Computed values

r²SCAN gives Ti2Mn3Sb2 (space group #160) an electrons per atom (filled shells, Ti 3d) of 3.0, a band centre from the Fermi level (filled shells, Ti 3d) of -1.53 eV, an electrons per atom (filled shells, Mn 3d) of 5.8, a band centre from the Fermi level (filled shells, Mn 3d) of -2.57 eV, an electrons per atom (filled shells, Sb 5s) of 1.6 and a band centre from the Fermi level (filled shells, Sb 5s) of -10.69 eV.
r²SCAN gives Sc3InS (space group #62) an electrons per atom (filled shells, Sc 3d) of 1.9, a band centre from the Fermi level (filled shells, Sc 3d) of -1.91 eV, an electrons per atom (filled shells, In 5s) of 1.3, a band centre from the Fermi level (filled shells, In 5s) of -5.82 eV, an electrons per atom (filled shells, In 5p) of 2.8 and a band centre from the Fermi level (filled shells, In 5p) of -1.85 eV.
r²SCAN predicts that LiTl3Zr3S8 (space group R-3m) has an electrons per atom (filled shells, Tl 6s) of 1.8, a band centre from the valence band top (filled shells, Tl 6s) of -4.68 eV, an electrons per atom (filled shells, Tl 6p) of 0.9, an electrons per atom (filled shells, Zr 4d) of 2.6, an electrons per atom (filled shells, S 3p) of 4.7 and a band centre from the valence band top (filled shells, S 3p) of -2.50 eV.
r²SCAN predicts that KLi2Au2As2 (space group #166) has an electrons per atom (filled shells, K 3p) of 6.0, a band centre from the Fermi level (filled shells, K 3p) of -14.14 eV, an electrons per atom (filled shells, Au 5d) of 9.7, a band centre from the Fermi level (filled shells, Au 5d) of -4.33 eV, an electrons per atom (filled shells, As 4s) of 1.7 and a band centre from the Fermi level (filled shells, As 4s) of -10.58 eV.
r²SCAN gives AlTi4Se4S4 (space group #216) an electrons per atom (filled shells, Al 3p) of 1.6, an electrons per atom (filled shells, Ti 3d) of 2.7, a band centre from the valence band top (filled shells, Ti 3d) of -2.82 eV, an electrons per atom (filled shells, Se 4p) of 4.7, a band centre from the valence band top (filled shells, Se 4p) of -3.25 eV and an electrons per atom (filled shells, S 3p) of 4.5.
r²SCAN predicts that Pt5AlSi (space group #123) has an electrons per atom (filled shells, Pt 5d) of 9.0, a band centre from the Fermi level (filled shells, Pt 5d) of -3.44 eV, an electrons per atom (filled shells, Al 3p) of 2.1, a band centre from the Fermi level (filled shells, Al 3p) of -4.73 eV, an electrons per atom (filled shells, Si 3p) of 2.9 and a band centre from the Fermi level (filled shells, Si 3p) of -4.84 eV.
r²SCAN gives Ba3Ga4 (space group #71) an electrons per atom (filled shells, Ba 5p) of 6.0, a band centre from the Fermi level (filled shells, Ba 5p) of -13.95 eV, an electrons per atom (filled shells, Ga 4s) of 1.3, a band centre from the Fermi level (filled shells, Ga 4s) of -5.91 eV, an electrons per atom (filled shells, Ga 4p) of 2.7 and a band centre from the Fermi level (filled shells, Ga 4p) of -1.70 eV.
r²SCAN predicts that HfRh3 (space group Pm-3m) has an electrons per atom (filled shells, Hf 5d) of 2.9, a band centre from the Fermi level (filled shells, Hf 5d) of -2.90 eV, an electrons per atom (filled shells, Rh 4d) of 8.2 and a band centre from the Fermi level (filled shells, Rh 4d) of -2.62 eV.
r²SCAN gives La3Pd3Zn (space group #63) an electrons per atom (filled shells, Zn 3d) of 10 and a band centre from the Fermi level (filled shells, Zn 3d) of -7.31 eV.
r²SCAN predicts that PtZn2 (space group #62) has an electrons per atom (filled shells, Pt 5d) of 9.4, a band centre from the Fermi level (filled shells, Pt 5d) of -3.67 eV, an electrons per atom (filled shells, Zn 3d) of 10 and a band centre from the Fermi level (filled shells, Zn 3d) of -7.72 eV.
r2SCAN+rVV10 predicts that KOsONBr5 (space group P-1) has an electrons per atom (filled shells, N 2p) of 2.6, a band centre from the valence band top (filled shells, N 2p) of -7.92 eV, an electrons per atom (filled shells, Br 4p) of 5.3 and a band centre from the valence band top (filled shells, Br 4p) of -1.64 eV.
r²SCAN gives Y3Ni4Zn2 (space group C2/m) an electrons per atom (filled shells, Y 4d) of 2.3, a band centre from the Fermi level (filled shells, Y 4d) of -2.20 eV, an electrons per atom (filled shells, Ni 3d) of 8.9, a band centre from the Fermi level (filled shells, Ni 3d) of -1.90 eV, an electrons per atom (filled shells, Zn 3d) of 9.9 and a band centre from the Fermi level (filled shells, Zn 3d) of -7.30 eV.